crystal & case & method & nearest Si neighbor distance of the Ta solute [angstrom] & nearest Ti neighbor distance of the Ta solute [angstrom] & net atomic charge of the Ta solute (Bader) [e] & tantalum solute atomic volume from Voronoi analysis [Å3] \\
\hline
Ta_Si at the (113) twin boundary in C54 TiSi$_{2}$ & most stable solute position, coverage one atom per 0.72 nm², lattice setting a ≤ b ≤ c & DFT (r2SCAN) & 2.65 & 2.78 & 0.67 & 15.7 \\